Computed values

formula  case  functional  remark  result
α-cristobalite SiO2(101) with 4.9 single silanols per nm²  etch step (*O)3Si(OCH3) + H2O(g) → (*O)2Si(OCH3)(OH) + *OH (H2O breaking the Si-O back bond), 1.63 nm² cell  r2SCAN+rVV10  not checked against measurements  reactant adsorption energy (negative if bound) -0.73 eV; energy change on forming the product from the separated reactants 0.55 eV; ΔEr for the best of the sites examined (separated reactants to product) -0.17 eV
neutral H atom interacting with a neutral He atom in vacuum  lowest electronic state found, classical scattering by the repulsive part of the potential, by centre-of-mass energy  scalar-relativistic ωB97M-V  not checked against measurements; a point of its curve is missing  diffusion cross section at 100 eV 0.119 Å²
free-standing ZrO2 slab (parent phase: monoclinic P21/c, orientation: (111), cation layers: 8)  with 4 H2O taken up on each face per 49 Å² cell  one-shot HSE06 on r2SCAN+rVV10 orbitals and geometries  not checked against measurements; sensitive to the arrangement of H; the k-mesh can miss a band edge  mean IE of the two faces 7.15 eV; mean of the top- and bottom-surface EAs 1.77 eV; calculated bandgap (counting any surface states) 5.38 eV
pašavaite (Pd3Pb2Te2)  r2SCAN structure, axes a < c < b  DFT (PBEsol)  -  areal ballistic conductance for transport normal to the (111) plane 0.226 ×10¹⁵ S/m²